Simulation summary

Q: What does HSE06 on r2SCAN geometries give for an O atom (bonded to 1 In, 1 Ga and 1 Zn; 2.76 Å from the defect) at an O vacancy holding two H (charge 0; as two H on metals; the missing O was bonded to 1 In and 3 Zn; nearest metals Zn at 1.9 Å, In at 2.0 Å, Zn at 2.1 Å, Zn at 2.9 Å and Zn at 3.1 Å) in low-density amorphous InGaZnO₄ (4.75 g/cm³) (remark: such values missed their lab check; a learned potential made the glass)?
A: The quadrupole coupling C_Q of ¹⁷O is 4.94 MHz.